{"compound": "V_O near the Al2SiO5/GaN(0001) interface", "system": "3.0 Å into amorphous Al2SiO5 from interface 1 (Ga face, (0001), of GaN against Al2SiO5), site bonded to 1 Al + 1 Si", "method": "HISS", "remark": "one site in one model; a metastable level in HSE06; the same calculation in HSE06 missed its lab check", "transition level above valence band of GaN (+1/0) [eV]": 1.86}
{"compound": "V_N near the SiO2/GaN(1-100) interface", "system": "0.5 Å from interface 1 on the GaN side", "method": "DFT (r2SCAN)", "remark": "one site in one model; includes a wider rearrangement of the stack; the carrier is trapped on other atoms nearby; the same calculation in HSE06 missed its lab check", "transition level above valence band of GaN (+1/0) [eV]": 2.26}
{"compound": "clean GaAs(110) surface", "system": "reaction AsH2C(CH3)3(g) → AsHC(CH3)3* + H* (dissociative adsorption; AsHC(CH3)3 goes to the Ga atom and H to the As atom) at two bonded surface atoms (bare Ga and bare As), 1.35 nm² simulation cell", "method": "r²SCAN+rVV10", "remark": "not checked against measurements", "adsorption energy before reaction (negative if bound) [eV]": -1.02, "reaction energy (from the separated reactants to the product) [eV]": -0.81}
{"compound": "fluorinated monoclinic HfO2(-111) surface at a F coverage of 18.3 nm⁻²", "system": "reaction Hf* + F* + Ga(NMe2)3(g) → Hf(NMe2)* + GaF(NMe2)2(g) at a top Hf atom (originally bonded to 6 F; already out on the surface, 6.3 Å from its lattice site), reconstructed surface, 1.31 nm² cell", "method": "r²SCAN+rVV10", "remark": "not checked against measurements; includes a rearrangement of the surface; the surface has many rebuilt forms, and lower ones may exist; the surface is metastable, as it has a lower form", "reaction energy of the ligand's uptake [eV]": 0.01}
{"compound": "4H-carborundum", "system": "Ge_Si–O_C pair, ground-state configuration in each charge state", "method": "hybrid DFT (HSE06)", "remark": "not checked against measurements", "lowest principal value of the elastic dipole (positive if it expands the crystal) (charge +1, Fermi level at the valence band top) [eV]": -1.5, "middle principal value of the elastic dipole (positive if it expands the crystal) (charge +1, Fermi level at the valence band top) [eV]": 3.1, "highest principal value of the elastic dipole (positive if it expands the crystal) (charge +1, Fermi level at the valence band top) [eV]": 14.2}
{"compound": "interstitial H in non-crystalline In-Sn oxide of metal ratio In:Sn = 1:1", "system": "mean of the values at the individual sites", "method": "HSE06 (relaxed in HSE06) + transition-state theory with r²SCAN prefactors", "remark": "a learned potential made the glass; not checked against measurements; in r2SCAN it would probably ionise first at some sites; a larger cell would probably lower r2SCAN's barrier at some sites", "log10 of the lowest-barrier hop's rate per second (charge -1, H moves among the metals, at 100 °C)": 2.4, "log10 of the lowest-barrier hop's rate per second (charge -1, H moves among the metals, at 250 °C)": 5.5, "log10 of the lowest-barrier hop's rate per second (charge -1, H moves among the metals, at 400 °C)": 7.2}
{"compound": "amorphous In-Ga-Zn oxide (In:Ga:Zn = 2:3:1)", "system": "O atom (bonded to 2 Ga and 2 Zn; 3.40 Å from the defect) at an O vacancy (charge +2; the missing O was bonded to 2 In and 2 Zn; nearest metals In at 1.8 Å, Zn at 2.0 Å, Zn at 2.3 Å, In at 3.0 Å and Ga at 3.3 Å)", "method": "DFT (r2SCAN)", "remark": "not checked against measurements; a learned potential made the glass; without the cell's charged background, about 0.2 eV higher per unit of positive charge; with the core hole its sign may differ", "initial-state O 1s binding-energy shift (relative to its element's mean in the defect-free film) [eV]": 0.61, "initial-state O 1s binding-energy shift (relative to the same atom without the defect) [eV]": -0.04}
{"compound": "C on the Si site at the tetragonal MoSi2(110)/TiN(001) coincidence interface", "system": "1.06 nm² of interface per solute atom, surface cell ratio 6:12, relative rotation 1.7°, residual TiN strain 2.7% / -3.8%", "method": "DFT (r2SCAN)", "remark": "this method missed its lab check; an idealized interface, with no sites tried inside the TiN", "Rice-Wang change in the work of separation per solute atom (negative if embrittling) (solute on the TiN fracture surface) [eV]": 1.78, "change in the work of separation per area (solute on the TiN fracture surface) [J/m²]": 0.27}
{"compound": "amorphous InGaZnO4 surface model (OH coverage = 6.9 nm⁻²)", "system": "band of the skeletal bend at Si bonded to Cl, two O and Si (mixed with the symmetric Si-Cl stretch of Cl bonded to Si; one mode per cell) at the reacting site after the step O-Si(SiCl3)Cl2* + H2O → O-Si(SiCl3)Cl(OH)* + HCl (earlier: Si2Cl6 binds at O-H and loses Cl as HCl; SiCl3 = trichlorosilyl), slab model with a cell area of 1.2 nm²", "method": "r²SCAN+rVV10", "remark": "one small patch, and a learned potential made the glass; the product may have lower forms", "share of the named motion in the band [%]": 37}
{"compound": "reaction Rh(acac)(CO)2* + O* → Rh(acac)(CO)* + CO2* on Rh(100)", "system": "acac: acetylacetonate", "method": "rev-vdW-DF2", "remark": "this method puts whole depositions too far uphill", "reaction energy (each species adsorbed separately) [eV]": 0.59}
{"compound": "an O vacancy in amorphous In-Sb oxide (In:Sb = 5:1)", "method": "HSE06 (relaxed in HSE06)", "remark": "a learned potential made the glass; not checked against measurements", "standard deviation over sites of the lowest single-hop barrier (charge +2, the vacancy moves) [eV]": 0.23}
{"compound": "aqueous oxidation of the SiH(OH)-Si back bond at an edge site of an H-capped Si10 cluster modelling silicon (100), by peracetic acid with HF", "system": "3 additional explicit water molecules, 1 M preassociated etchant, stepwise oxidation", "method": "ωB97M-V/C-PCM//B3LYP-D4", "remark": "this method missed its lab check", "Gibbs energy barrier at 25 °C (largest rise from the reactants or any minimum reached first) [kJ/mol]": 86.2, "log10 of the Eyring rate per bond in s⁻¹ (25 °C, 1 mol/L of preassociated etchant)": -2.3}
{"compound": "amorphous InGaZnO_x (In/Ga/Zn molar ratio 1/3/2)", "system": "O atom (bonded to 2 Ga and 2 Zn; 3.09 Å from the defect) at interstitial H (charge -1; as H on metal; nearest metals Zn at 1.7 Å, Zn at 1.7 Å, Ga at 2.6 Å, Ga at 3.0 Å and Zn at 3.6 Å)", "method": "DFT (r2SCAN)", "remark": "such values missed their lab check; a learned potential made the glass; usually not the lowest form at this charge; the sign means little, as η is near 1", "quadrupole coupling C_Q of ¹⁷O [MHz]": -3.25, "field-gradient asymmetry η": 0.91}
{"compound": "amorphous InGaO_x (In/Ga = 3/1)", "system": "O atom (bonded to 4 In at 2.13 to 2.64 Å), quenched structure 8, no defects", "method": "HSE06 on r²SCAN geometries", "remark": "such values missed their lab check; a learned potential made the glass", "quadrupole coupling C_Q of ¹⁷O [MHz]": 4.47}
{"compound": "AlH2Cl* → AlHCl* + H* step on the (101) face of Al/Cu-terminated θ-CuAl2", "method": "optB88-vdW//rev-vdW-DF2", "remark": "the same calculation in rev-vdW-DF2 missed its lab check", "activation barrier from the adsorbed reactant [eV]": 0.20, "energy of the transition state relative to the gas-phase reactant [eV]": -1.28}
{"compound": "a free-standing (10-10) film of 6 cation layers cut from wurtzite (P63mc) ZnO", "system": "2×1 cell, bare, doped with 1 Ga for Zn and 1 N for O per 34 Å² cell, dopants in the middle layers", "method": "r²SCAN+rVV10", "remark": "not checked against measurements", "solution energy (taking up β-Ga2O3 and NH3 and giving off wurtzite ZnO and H2O) [eV per Ga]": 1.561, "magnitude of the change on doping in the vacuum-level step [eV]": 0.44}